Calculated properties

- P63/m Nb3Te4(10-10) on Immm Na2PtO2(001): r2SCAN+rVV10 with HSE06 band edges (remark: this method failed a lab check: a barrier's change between two metals on one substrate) φBn 1.23 eV, φBp 1.96 eV
- Pnnm CrB4(001) on R-3m B6O(0001): r2SCAN+rVV10 with HSE06 band edges (remark: this method failed a lab check: a barrier's change between two metals on one substrate) φBn 0.22 eV, φBp 2.58 eV
- EuSi2 on SiGe(110): r2SCAN with HSE06 band edges φBn 0.92 eV, φBp 0.11 eV
- H in an interstitial site at the interface between NiSi2(110) and the Si(110) substrate, 1.59×10¹⁴ per cm²: HSE06 (remark: another sort of site lies lower; an idealized interface; the same calculation in r2SCAN failed its lab check) barrier height for electrons (ΦB,n) 0.42 eV, p-type Schottky barrier height 0.73 eV
- NbCo2 on GaSb(110): r2SCAN with HSE06 band edges (remark: this method failed its lab check) φBn 0.33 eV, φBp 0.20 eV
- LaIr2 on c-BN(001): r2SCAN with HSE06 band edges (remark: this method failed its lab check) φBn 3.22 eV, φBp 2.56 eV
- Y3Ge5/Ge interface with Y3Ge5(0001) ∥ Ge(111): HSE06 (remark: an idealized interface; the same calculation in r2SCAN failed its lab check) barrier height for electrons (ΦB,n) 0.11 eV, p-type Schottky barrier height 0.64 eV
- ScRh on AlSb(001): r2SCAN with HSE06 band edges (remark: this method failed its lab check) φBn 0.92 eV, φBp 0.65 eV
- monolayer WS2 on Rh(110): r2SCAN+rVV10 with HSE06 band edges (remark: this method failed a lab check: a barrier's change between two contacts, against spectra) φBn 0.925 eV, φBp 1.141 eV
- ZrN(100) [Fm-3m]/ScAlN2(010) [Pmc2_1] [wurtzite (10-10)]: r2SCAN+rVV10 with HSE06 band edges (remark: this method failed a lab check: a barrier's change between two metals on one substrate) φBn 1.52 eV, φBp 2.69 eV
- monolayer MoS2 on ZrN(100): r2SCAN+rVV10 with HSE06 band edges (remark: this method failed a lab check: a barrier's change between two contacts, against spectra) φBn 0.224 eV, φBp 1.854 eV
- YSe on 4H-SiC(000-1): r2SCAN with HSE06 band edges (remark: this method failed its lab check) φBn 2.63 eV, φBp 0.51 eV
- Immm V3B4(112) on R-3m Cs2O(0001): r2SCAN+rVV10 with HSE06 band edges (remark: this method failed a lab check: a barrier's change between two metals on one substrate) φBn 1.68 eV, φBp 0.59 eV
- P-3m1 Ta2C(01-11) on I-42d AgGaTe2(103): r2SCAN+rVV10 with HSE06 band edges (remark: this method failed a lab check: a barrier's change between two metals on one substrate) φBn 0.29 eV, φBp 0.77 eV
- TaAl3 on Ge(100): r2SCAN with HSE06 band edges (remark: this method failed its lab check) φBn 0.57 eV, φBp 0.08 eV
- NiAl(110) [Pm-3m]/SiO2(100) [I-42d]: r2SCAN+rVV10 with HSE06 band edges (remark: this method failed a lab check: a barrier's change between two metals on one substrate) φBn 3.03 eV, φBp 4.80 eV
- TaRh3 on SiGe(100): r2SCAN with HSE06 band edges (remark: this method failed its lab check) φBn 0.64 eV, φBp 0.39 eV
- TiCr2 on InAs(100): r2SCAN with HSE06 band edges (remark: this method failed its lab check) φBn -0.33 eV, φBp 0.58 eV
- Re on 6H-SiC(000-1): r2SCAN with HSE06 band edges (remark: this method failed its lab check) φBn 1.03 eV, φBp 1.88 eV; vs measured: Re on SiC (6H): Schottky barrier for electrons 0.8 eV (single crystal, (0001) face, 298 K, n-type, Si-face, XPS)
- V3Si on AlGaAs2(001): r2SCAN with HSE06 band edges (remark: this method failed a lab check: a barrier's change between two contacts on one III–V crystal; this method failed a lab check: a barrier's change between two nitrides or other such compounds on Si or Ge) φBn 1.05 eV, φBp 0.69 eV
- a-Y0.6Mg0.4O1.3/4H-SiC gate stack: r2SCAN with hybrid band edges (remark: a learned potential made the glass; this method failed a lab check: barrier for electrons) electron tunneling barrier 0.072 eV
- SnO2-ended cubic perovskite-structured BaSnO3(001)–Au(001) interface: r2SCAN+rVV10 with HSE06 band edges φBn 0.70 eV
- NiP3 on GaN(000-1): r2SCAN with HSE06 band edges (remark: this method failed its lab check) φBn 0.72 eV, φBp 2.43 eV
- NbO(110) [Pm-3m]/Lu2O3(110) [Ia-3]: r2SCAN+rVV10 with HSE06 band edges (remark: this method failed a lab check: a barrier's change between two metals on one substrate) φBn 1.34 eV, φBp 4.37 eV